Simulation summary

DFT (r2SCAN) gives RaAuF6 [P-1] a mean atomic volume of 15.5 A^3/atom.
DFT (r2SCAN) gives Hf1 La1 Rh2 [P4/mmm, no. 123] an occupation n_4d per Rh atom of 8.3 and an occupied Rh 4d band center relative to the Fermi level of -2.76 eV.
DFT (r2SCAN) gives Ba2MgAg [Cmcm] a real dielectric function ε1(633 nm) of -6.5 and an imaginary relative permittivity (2nk) at 633 nm of 14.
r2SCAN+U shifted to the HSE06 gap gives Co2 Li11 O8 [Pmm2, no. 25] a calculated absorption threshold measured from the band-gap energy of 0.04 eV, a threshold energy for direct absorption of 10 per micrometer of 4.17 eV, a 589 nm absorption coefficient due to k-conserving transitions of 0.00 per μm and a theoretical maximum power conversion efficiency of a 0.5 μm thick solar cell from direct absorption of 5.2 %.
DFT (r2SCAN) gives Fe2CrSe4 [P-1] a ΔE_hull of 90 meV per atom, a cohesive energy Ec of 3.76 eV atom⁻¹ and a density ρ of 5.78 g/cm3.
DFT (r2SCAN) predicts that Cl1 F3 H2 K6 [C2/m, no. 12] has a ΔE_hull of 29 meV per atom, a cohesive energy Ec of 3.05 eV atom⁻¹ and a density ρ of 2.06 g/cm3.
r2SCAN+U predicts that Fe2 Mo3 Na1 O12 [P-1, no. 2] has an elastic stiffness C45 of -5.4 GPa, an elastic stiffness C46 of 0.3 GPa and an elastic stiffness C56 of -3.7 GPa.
r2SCAN+rVV10 predicts that Ag2 Ge1 Hg1 S1 Te3 [Cm, no. 8] has a B/G of 3.28, a longitudinal speed of sound of 2.90 km s⁻¹, a transverse elastic wave velocity vt of 1.35 km s⁻¹, an average sound speed v_avg of 1.52 km s⁻¹, a Debye temp. of 147 K and a minimum lattice thermal conductivity of 0.33 W m-1 K-1.
DFT (r2SCAN) gives Pt4AgZn5 [P4/mmm] a Fermi-level density of states of 0.22 per eV per atom.
DFT (r2SCAN) gives Au1 N1 Ti2 V1 [P4/mmm, no. 123] a shortest V–N bond length of 2.00 Å, a shortest Ti–N bond length of 2.06 Å and a shortest Ti–Au bond length of 2.87 Å.
DFT (r2SCAN) gives Rh1 Ru2 Y3 [P4/mmm, no. 123] an occupation n_4d per Y atom of 2.0, an occupied Y 4d band center relative to the Fermi level of -1.95 eV, an occupation n_4d per Ru atom of 7.5, an occupied Ru 4d band center relative to the Fermi level of -1.44 eV, an occupation n_4d per Rh atom of 8.5 and an occupied Rh 4d band center relative to the Fermi level of -2.20 eV.
r2SCAN+rVV10 gives Al1 In7 P8 [F-43m, no. 216] a modulus of rigidity of 35.4 GPa, an E of 91.5 GPa, a Poisson's ratio of 0.29, a density ρ of 4.52 g/cm3, a B of 73.0 GPa and a universal elastic anisotropy index of 0.67.
DFT (r2SCAN) predicts that Al2 Cs1 F8 Rb1 [R-3, no. 148] has an electron density-of-states effective mass of 0.56 m_0, an effective density of states for electrons at T = 300 K of 1.1e+19 cm⁻³, an energy difference between the first and second conduction bands of 2.36 eV, a hole effective mass mh* of 13 m_0, a DOS effective mass m*_DOS (holes) of 22 m_0 and an effective density of states for holes at T = 300 K of 2.7e+21 cm⁻³.
r2SCAN+U predicts that As2 Fe1 Li1 O7 [C2, no. 5] has a Vzz at the As nucleus of 12.2 ×10²¹ V/m², an As quadrupolar asymmetry parameter ηQ of 0.20, a size of the As NMR quadrupolar coupling CQ of 91.4 MHz and a position of the highest-frequency peak in the arsenic NQR spectrum of 46.0 MHz.
DFT (r2SCAN) predicts that As1 La1 Ni2 Sb1 [P4/nmm, no. 129] has a ħω_p (intraband, unscreened) of 3.61 eV, a minimum principal-axis bare plasma energy ħω_p,min of 2.44 eV, a lowest plasmon frequency of 15.63 eV, an opaque-surface solar absorptance α_sol of 47 %, a visible light transmission (VLT) through a 10 nm film of 29 % and a hyperbolic window width of 0.00 eV.
DFT (r2SCAN) predicts that Ag1 In8 La2 [P4/mmm, no. 123] has a ħω_p (intraband, unscreened) of 4.60 eV, a minimum principal-axis bare plasma energy ħω_p,min of 3.67 eV, a lowest plasmon frequency of 11.64 eV, a −ε′/ε″ (633 nm) of 0.75, an opaque-surface solar absorptance α_sol of 28 % and a visible light transmission (VLT) through a 10 nm film of 21 %.